r2SCAN gives SnGe3Te2Se2 (space group R3m) (2 + 2 superlattice) a volume per atom of 26.8 Å³ per atom. PET-MAD-S 1.6 (machine-learned potential) gives tetragonal Cd4S2TeSe (space group P-4m2) (3/3 superlattice) a volume per atom of 28.5 Å³ per atom. PBE gives trigonal AlGaNAs (space group P3m1) a volume per atom of 16.6 Å³ per atom. PBEsol+D3(BJ) predicts that orthorhombic Ga3SbPAs (space group Pmm2) (1/1 superlattice) has a volume per atom of 23.2 Å³ per atom.